Calculations on Li3LuAt6 [C2] with HSE06 yield a calculated least direct gap of 3.50 eV.

Calculations on Pb2FeRuO6 [I4mm, no. 107] with HSE06 yield a calculated least direct gap of 2.45 eV and a density of 8.51 g/cm³.